Calculated properties

Crystal & System & Method & Remark & Result \\
\hline
gas-phase reaction SeH(OiPr) → SeH2 + Me2CO & - & CCSD(T)//PBE0-D3(BJ) & not checked against measurements & reaction enthalpy at 298 K -55.9 kJ/mol \\
Ce-substituted Hf$_{0.5}$Zr$_{0.5}$O$_{2}$ (monoclinic, P21/c) with a Ce cation fraction of 12.5% & relaxed lattice parameters and positions (zero stress), one Hf$_{14}$Zr$_{14}$Ce$_{4}$O$_{64}$ SQS, no configurational averaging & HSE06 on r²SCAN+rVV10 geometries & not checked against measurements & energy relative to the polar Pca21 phase -41.8 meV per formula unit \\
wurtzite ZnO with Mg on 16.7% of the cation sites & (0001) film at +2% biaxial strain, one quasi-random Zn40Mg8O48 cell, uniform polarization reversal through the layered hexagonal structure & DFT-LDA & not checked against measurements & switching barrier 137.6 meV per formula unit; energy of the reversed state relative to the start, with the dopants left in place -0.1 meV per formula unit \\
amorphous phase of In-Ga-Zn-O with 3:1:2 cation stoichiometry & O atom (bonded to 2 In, 1 Ga and 1 Zn; 2.92 Å from the defect) at an O vacancy holding two H (charge +2; as one H on metal and a hydroxyl; the missing O was bonded to 2 In, 1 Ga and 1 Zn; nearest metals In at 2.0 Å, In at 2.2 Å, Ga at 2.2 Å, Zn at 2.9 Å and Ga at 3.4 Å) & HSE06 on r²SCAN geometries & such values missed their lab check; a learned potential made the glass & quadrupole coupling C_Q of ¹⁷O 3.56 MHz \\
gaseous Ti(CH2SiMe3)Cl3 & name: trichloro(trimethylsilylmethyl)titanium & B2GP-PLYP-D3(BJ)//ωB97X-D3(BJ) & not checked against measurements; the ion is at best metastable & adiabatic ionization energy 9.05 eV \\
perovskite SrTiO$_{3}$/LaAlO$_{3}$ (001) superlattice & P4bm phase, stress-free 3/1 cation-layer sequence, a ≤ b along the pseudocubic axes & GGA-PBEsol & not checked against measurements & lattice constant a 3.850 Å; lattice constant b 3.850 Å; lattice constant c 3.891 Å; volume per formula unit 57.67 Å³; mean bond angle at the anions that join octahedra 170.9 degrees \\
an O vacancy with added S near the interface of amorphous HfO2 on amorphous In2O3 & 2.0 Å into the amorphous HfO2 from interface 1 & HSE & one site in one model & net spin moment (charge state +2) 0.00 μB; length of the S atom's shortest bond, to O (charge state +2) 1.637 Å; intrinsic atomic orbital (IAO) charge of the S atom (charge state +2) 0.18 e \\
gas-phase ion-pair formation e⁻ + Et2S2 → CH3CHSSCH2CH3⁺ + H⁻ + e⁻ & parent molecule: diethyl disulfide & ωB97M-V//ωB97X-D3(BJ) & not checked against measurements & thermochemical threshold energy at 0 K 9.65 eV \\
bare Cu(111) & Cl atom (in CCl2; bonded to C, and to Cu of the surface; one of 2 alike) of reacted CCl4 (split into CCl2 (on Cu) and 2 × Cl (on Cu)), coverage 1.14 per nm² & RPBE ΔSCF on r²SCAN+rVV10 geometries & its lab check passed, but had no case like this; other products may be lower & core-level Cl 2p3/2 binding energy (from the Fermi level, calibrated to one measured line) 199.66 eV \\
zero-bias junction of FE Hf$_{0.5}$Zr$_{0.5}$O$_{2}$(111) (Pca2_1) with Mo-terminated MoN(0001) on both sides & idealized single-domain stack with sharp interfaces, ordered alloy film of 6 cation planes, its in-plane lattice imposed on MoN (NiAs prototype), polarization taken as the change from cubic fluorite & RPBE on r²SCAN+rVV10 geometries & the same calculation in HSE06 missed its lab check; the electrode is strained by up to 5.4% & electron barrier (interface that the polarization points away from) 1.28 eV; electron barrier (interface that the polarization points toward) 1.03 eV; hole barrier (interface that the polarization points away from) 2.85 eV; hole barrier (interface that the polarization points toward) 3.10 eV \\
gaseous BF & - & PBE0-D3(BJ) & - & B-F distance (centre to ligand) 1.263 Å; intrinsic atomic orbital charge on the central B 0.26 e; Bader charge on the central B 0.90 e \\
gas-phase dissociative electron attachment e⁻ + Nb(NtBu)H → Nb(NtBu)⁻ + H & - & r²SCAN-D4//ωB97X-D3(BJ) & not checked against measurements & thermochemical threshold energy at 0 K 2.07 eV \\